Calculated properties

Al3AsInN3 (R3m, no. 160), +0.75% biaxial strain parallel to (0001); optB86b-vdW; mean density of states in a window of roughly ±0.2 eV centred on E_F 0.123 states/eV per atom
ZrNbTi2Si4 (Pm); DFT (PBEsol); mean density of states in a window of roughly ±0.2 eV centred on E_F 0.461 states/eV per atom; polycrystalline shear modulus in the Voigt-Reuss-Hill approximation 102.8 GPa; aggregate Young's modulus Y (VRH) 255.2 GPa; Poisson's ratio ν_H in the Hill approximation 0.241; polycrystalline P-wave velocity 7.548 km s⁻¹; polycrystalline transverse sound velocity 4.409 km s⁻¹
Cu2Ga2Ge (P-3m1, no. 164); HISS; mean density of states in a window of roughly ±0.2 eV centred on E_F 0.269 states/eV per atom
CrMoV2 (Fm-3m, no. 225); LAK; mean density of states in a window of roughly ±0.2 eV centred on E_F 0.902 states/eV per atom; mean carrier speed at the Fermi energy 4.819 10⁵ m/s
CrNb3V2 (Cmmm, no. 65), +1.2% biaxial strain parallel to (001); optB88-vdW; mean density of states in a window of roughly ±0.2 eV centred on E_F 1.444 states/eV per atom
CrFeMn2Ta2 (C2/m, no. 12); r2SCAN+rVV10 (remark: doubtful); mean density of states in a window of roughly ±0.2 eV centred on E_F 0.755 states/eV per atom; DOS spin polarization near E_F 7.65 %; maximum local spin moment 2.298 μB
Al2LaZn2 (P4/mmm, no. 123); rSCAN; mean density of states in a window of roughly ±0.2 eV centred on E_F 0.251 states/eV per atom
B2 AlIr (Pm-3m, no. 221); M06-SX; mean density of states in a window of roughly ±0.2 eV centred on E_F 0.121 states/eV per atom
AuNb8 (I4/mmm, no. 139); DFT (r2SCAN); mean density of states in a window of roughly ±0.2 eV centred on E_F 0.839 states/eV per atom
Ba2CuIr (R3m, no. 160), +0.75% biaxial strain parallel to (0001); DFT (r2SCAN); mean density of states in a window of roughly ±0.2 eV centred on E_F 0.489 states/eV per atom; energy difference ΔE with respect to the unstrained lattice 1.170 meV atom⁻¹; ⟨σ_∥⟩ (tension positive) 0.695 GPa
F3RbTa (Pm-3m, no. 221), -0.75% biaxial strain parallel to (001); AM05; mean density of states in a window of roughly ±0.2 eV centred on E_F 1.095 states/eV per atom
hexagonal yttrium disilicide, ε_[0001] = +0.8%, uniaxial; DFT (r2SCAN); mean density of states in a window of roughly ±0.2 eV centred on E_F 0.551 states/eV per atom; mean carrier speed at the Fermi energy 7.399 10⁵ m/s; energy difference ΔE with respect to the unstrained lattice 0.482 meV atom⁻¹; σ_uniaxial (tensile > 0) 0.978 GPa